crystal  space group  case  functional  remark  result
CsNiCl3-type CsCdBr3  -  Sb at the Cd position (Sb(Cd)), 1 of 6 replaced  SCAN  doubtful  net spin moment of the cell 1 μB
potassium zirconate  Pnma, No. 62  substitutional Rb impurity at the K site, 1 in 8  r2SCAN  -  lattice constant a 5.890 Å; lattice constant b 10.50 Å; lattice constant c 7.023 Å; mean distance from the doped site to its 6 nearest neighbours 2.929 Å; change in volume per atom 1.399 %